When GaIrZr4 in I422, #97 is calculated with DFT (r2SCAN), the resistivity times mean free path, ρλ (along c) is 8.563 10⁻¹⁶ Ω m².

We ran PET-MAD-S 1.6 (machine-learned potential) on Ca3PbF8 in Pm-3m and found that its shear modulus (Hill average) is 37.46 GPa, its Young's modulus (Hill average) is 97.34 GPa, its highest zone-centre vibration of the computed cell is 384.3 cm⁻¹, its energy of mixing from CaF2 and PbF2 in the Fm-3m structure is 17.26 meV/atom, its Poisson's ratio (Hill average) is 0.299 and its longitudinal speed of sound in a polycrystal is 5.341 km/s.

We ran DFT (PBEsol) on NiAlBaGe2 in F222, #22 and found that its density of states within about 0.4 eV of the Fermi level is 0.362 states/eV per atom, its highest zone-centre vibration of the computed cell is 311.5 cm⁻¹ and its energy of mixing from BaAl2Ge2 and BaNi2Ge2 in the I4/mmm structure is 14.00 meV/atom.

When PtTiSi in Pnma, #62 is calculated with TASK, the theoretical band gap is 0.00 eV.

When AlP in P42/mnm, #136 (-3% [001] uniaxial strain) is calculated with DFT (r2SCAN), the mean transverse strain is 0.933 %.

We ran DFT (r2SCAN) on SnMgCu2SSe3 in Cm, #8 and found that its formation energy is -0.65 eV/atom.

When MgHgZnSSe2 in Cc is calculated with PET-OMat-S+D3(BJ) (machine-learned potential), the formation energy is -0.72 eV/atom.

When PdCoGe4 in R-3m, #166 (-3% (0001) biaxial strain, out-of-plane dimension fixed) is calculated with DFT-LDA, the density of states within about 0.2 eV of the Fermi level is 0.343 states/eV per atom.

When MgAg2GeS4 in I-4 (on the lattice of MgAg2SnS4) is calculated with hybrid DFT (HSE06), the theoretical smallest direct gap is 2.321 eV.

We ran SOGGA11 on Ga3Ag2Ta in P4mm, #99 and found that its lowest optical phonon at the zone centre (negative if imaginary) is 18.63 cm⁻¹.

We ran TASK on ordered Ba0.5Sr0.5SnN2 in I-4, #82 (-0.5% [110] uniaxial strain) and found that its theoretical band gap is 2.41 eV.

When Sr2PN in Cm is calculated with HISS (remark: doubtful: it relaxed to a cell whose proportions differ from the given one's by over 8%), the volume is 26.6 Å³/atom.

We ran DFT (PBEsol) on B2PAs in Pmc21, #26 and found that its lowest optical phonon at the zone centre (negative if imaginary) is 137.3 cm⁻¹.

When ordered Ba0.5Ca0.5InAlTe4 in P422, #89 (-3% biaxial strain parallel to (001)) is calculated with DD-PBE0+SOC, the theoretical smallest direct gap is 1.343 eV.

When ordered Sn3.5Ge3Si0.5Pb in Pm, #6 is calculated with DFT (PBEsol), the volume is 29.8 Å³/atom.

We ran HSE06+D3(BJ) on SeO2 in P42/mbc (-3% biaxial strain in the (001) plane) and found that its theoretical smallest direct gap is 5.352 eV, its energy relative to the unstrained cell is 5.758 meV/atom and its mean in-plane stress, positive in tension is -2.382 GPa.

We ran DFT (r2SCAN) on Ru2O5 in C2/m, #12 and found that its theoretical band gap is 0.00 eV.

When nitratine (NaNO3) is calculated with DFT (r2SCAN), the theoretical band gap is 3.56 eV.

We ran WC on ordered Ba2Zn0.5Cd0.5 in P2/m, #10 (remark: doubtful: it relaxed to a cell whose proportions differ from the given one's by over 8%) and found that its density of states within about 0.4 eV of the Fermi level is 0.893 states/eV per atom.

When Nb2TaWC2 in P3m1, #156 is calculated with DFT (r2SCAN), the volume is 13.6 Å³/atom.

We ran RS-DDH on InB3N4 in P-43m, #215 (+1% biaxial strain parallel to (111)) and found that its theoretical smallest direct gap is 4.741 eV.

We ran LAK on VMnAl in I4mm and found that its density of states within about 0.2 eV of the Fermi level is 0.847 states/eV per atom and its mean Fermi velocity is 2.666 10⁵ m/s.

When ordered In0.25Ga0.75Sb in Amm2, #38 is calculated with DFT (PBEsol), the bulk modulus is 49 GPa.

We ran DFT-LDA on Ca6MgCd3In2 in I4mm (remark: doubtful: it includes the strain energy of another functional's geometry) and found that its formation energy is -0.40 eV/atom.

When ordered LaSn0.25Ge0.75 in Cm, #8 is calculated with DFT (PBEsol), the volume is 27.3 Å³/atom.

We ran r2SCAN+D3(BJ) on K2LaYO4 in P2/m and found that its theoretical band gap is 4.03 eV.

When Ru7Ag in P4/mmm, #123 is calculated with DFT (r2SCAN), the formation energy is 0.23 eV/atom.

When Al2CuTi in P4/mmm, #123 is calculated with HSEsol, the theoretical band gap is 0.00 eV.

When Sn3Si5GeC3 in Cm, #8 (+1.5% biaxial strain parallel to (001)) is calculated with DFT (r2SCAN), the lattice constant a is 6.523 Å, the lattice constant b is 11.30 Å, the lattice constant c is 6.474 Å, the density is 4.472 g/cm³, the mean distance to the nearest neighbour is 2.115 Å and the shortest distance from C to its first shell of neighbours is 1.896 Å.

When stannite ZnCu2GeS4 in I-42m, #121 is calculated with PET-OMAD-S (machine-learned potential), the mean lattice thermal conductivity at 300 K is 10.52 W/(m K), the lattice thermal conductivity across the c axis at 300 K is 10.80 W/(m K), the lattice thermal conductivity along the c axis at 300 K is 9.951 W/(m K) and the mean lattice thermal conductivity at 300 K with a single isotope of each element is 10.69 W/(m K).

When AlAgY in P-62m, #189 is calculated with SevenNet-0 (machine-learned potential) (remark: without LO-TO splitting), the highest zone-center phonon is 259 cm-1.

We ran hybrid DFT (HSE06) on InPt5 in P-62m, #189 (+1.6% biaxial strain parallel to (0001)) (remark: without LO-TO splitting) and found that its highest zone-center phonon is 180 cm-1.